Calculated properties

Crystal  Symmetry  System  Functional  Calculated band-gap energy [eV]  lab value
Cr$_2$PtSe$_2$Te$_4$  P3m1, No. 156  -  rev-vdW-DF2  0.0  -
O$_5$Ta$_2$  Pmmn, No. 59  +1.5% uniaxial strain along [001]  PBEsol  2.3  unstrained O5Ta2 (phase not stated): band gap = 3.9 eV